Calculations on In on Al's site near the interface of amorphous Al2O3 on amorphous In3GaZn2O8 (0.3 Å into the amorphous Al2O3 from interface 1, at a site bonded to 4 O) with HSE06 hybrid DFT (remark: one site in one model; the glass itself may hold the carrier; a charge may be bound only by the small cell; this method missed its lab check) yield a (+1/0) charge transition level above the VBM of amorphous In₃GaZn₂O₈ of 0.83 eV, a separation between the amorphous In₃GaZn₂O₈ conduction-band edge and the +1/0 trap level, E_C − E_t of 1.43 eV, a (+1/0) charge transition level above the VBM of amorphous Al₂O₃ of 0.67 eV and a separation between the amorphous Al₂O₃ conduction-band edge and the +1/0 trap level, E_C − E_t of 4.77 eV. With HSE06 hybrid DFT, we obtain for nitrogen on the oxygen site near the interface of a-HfO₂ on a-In₃GaZn₂O₈ (mixed Ga/In/Zn coordination (1/2/1), 6.4 Å inside a-In₃GaZn₂O₈ from interface 1) (remark: one site in one model; a metastable level; the glass itself may hold the carrier; includes a wider rearrangement of the stack; not converged with the cell's size; its depth differs with its charge; this method missed its lab check) a (+4/+3) charge transition level above the VBM of amorphous In₃GaZn₂O₈ of 1.54 eV, a separation between the amorphous In₃GaZn₂O₈ conduction-band edge and the +4/+3 trap level, E_C − E_t of 0.72 eV, a (+4/+3) charge transition level above the VBM of amorphous HfO₂ of 1.70 eV and a separation between the amorphous HfO₂ conduction-band edge and the +4/+3 trap level, E_C − E_t of 3.86 eV.